Calculated properties

formula & symmetry & theory & result \\
\hline
MgZrO3 & Amm2 & LDA & minimum optical phonon frequency ω_min at the Γ point (imaginary modes negative) -155.3 cm-1 \\
brookite (TiO2) & - & r2SCAN & minimum optical phonon frequency ω_min at the Γ point (imaginary modes negative) 123.3 cm-1 \\
PdLa2SiO6 & #123 & SevenNet-0 (machine-learned potential) & minimum optical phonon frequency ω_min at the Γ point (imaginary modes negative) -246.5 cm-1 \\
BAlN2 & #115 & PBE & minimum optical phonon frequency ω_min at the Γ point (imaginary modes negative) 425.7 cm-1; ε∞ (isotropic average) 4.825 \\
BaTiO2S & P4/mmm & PBE+U & minimum optical phonon frequency ω_min at the Γ point (imaginary modes negative) -335.5 cm-1 \\
AgNaO2 & #12 & PBEsol & minimum optical phonon frequency ω_min at the Γ point (imaginary modes negative) 134.4 cm-1 \\
TiSiO4 & #166 & MACE-MPA-0 (machine-learned potential) & minimum optical phonon frequency ω_min at the Γ point (imaginary modes negative) -190.6 cm-1 \\
WC-type VN & #187 & PBE & minimum optical phonon frequency ω_min at the Γ point (imaginary modes negative) 540.7 cm-1 \\